Simulation summary

OH-terminated β-Ga2O3(010) with 5.8 terminal OH/nm² plus 5.8 bridging OH/nm², reaction O-H* + In(acac)3 → O-In(acac)2* + Hacac (first ligand exchange), periodic surface cell, 1.37 nm² by r2SCAN+rVV10 (remark: not checked against measurements) -> net reaction energy including product desorption, from separated reactants to separated products -0.97 eV, E_rxn at the most stable site found (separated products vs. separated reactants) -1.33 eV, reaction energy ΔE, separated reactants → adsorbed products (before desorption) -1.77 eV, energy of desorption of the gaseous product 0.80 eV
the reaction CpH* → cyclo[CCH2CHCHCH]* + H* on Hf/N-terminated HfN(100) by optB88-vdW//rev-vdW-DF2 (remark: not checked against measurements) -> energy of reaction with all species adsorbed separately 0.63 eV